Calculated properties

Calculations on Zr incorporated on the Ti sublattice in TiPd₂Zn (I4/mmm) (1 of 8 replaced) with GGA-PBEsol (remark: doubtful: the average over energy may be far from the value at the Fermi level itself, and can even change the other way) yield a density of states within about 0.4 eV of the Fermi level of 0.713 states/eV per atom.

With GGA-PBEsol, we obtain for Ba₂CaPd₃Bi₄ (P4̄m2) a density of states within about 0.4 eV of the Fermi level of 0.461 states/eV per atom.

With HISS, we obtain for W incorporated on the Cr sublattice in MoSi2-type Cr₂Al (1 of 18 replaced) a density of states within about 0.4 eV of the Fermi level of 0.403 states/eV per atom.

With TM, we obtain for a neutral Pt vacancy (site 5 of 5) in Pt5S5Se4Te (P3m1) (45-atom cell) a density of states within about 0.4 eV of the Fermi level of 0.307 states/eV per atom.

Calculations on Na₅Li₃ (Im3̄m) with GGA-PBEsol yield a density of states within about 0.4 eV of the Fermi level of 0.485 states/eV per atom.

With r2SCAN-L, we obtain for a neutral Ge-site vacancy in PdAl₆Ge₂ (P31m) (27-site supercell) a density of states within about 0.4 eV of the Fermi level of 0.282 states/eV per atom.

With r²SCAN, we obtain for KTlTe₅ (Cm) a density of states within about 0.4 eV of the Fermi level of 0.143 states/eV per atom.

With r²SCAN, we obtain for Ni₅As₂ (C2/c) a density of states within about 0.4 eV of the Fermi level of 0.630 states/eV per atom.

With v2-sregTM, we obtain for CsCl-type rhodium aluminide a density of states within about 0.4 eV of the Fermi level of 0.318 states/eV per atom.

With HSE, we obtain for NaTi₅Se₈ (C2/m) a density of states within about 0.4 eV of the Fermi level of 0.393 states/eV per atom.

Calculations on a neutral Te-site vacancy (next to 1 Ga and 5 In) in In₅Ga₃Te₈ (I4/mmm) (32-site supercell) with GGA-PBEsol yield a density of states within about 0.4 eV of the Fermi level of 0.407 states/eV per atom.

With r2SCAN+rVV10, we obtain for Ni₃Fe (P4/mmm) a density of states within about 0.4 eV of the Fermi level of 0.907 states/eV per atom, a spin polarisation near the Fermi level of -69.02 % and a largest spin moment on one atom of 2.970 μB. When Ni3Fe (Pm-3m) is measured, the ordered moment is 3 μB (for Fe, ordered alloy, approximate value, neutron scattering).

With HISS+SOC, we obtain for TaMoS4 (Pmma) a density of states within about 0.4 eV of the Fermi level of 0.250 states/eV per atom.

With HSE, we obtain for La₅CSe₄ (I4) a density of states within about 0.4 eV of the Fermi level of 0.383 states/eV per atom.

Calculations on Ag incorporated on the In sublattice in ZnIn₂ (Fm3̄m) (1 of 16 replaced) with r²SCAN (remark: doubtful) yield a density of states within about 0.4 eV of the Fermi level of 0.355 states/eV per atom.

With HSE, we obtain for As incorporated on the O sublattice (4-fold site) in MgCu₂O₃ (Pmmn) (1 of 24 replaced) a density of states within about 0.4 eV of the Fermi level of 0.196 states/eV per atom.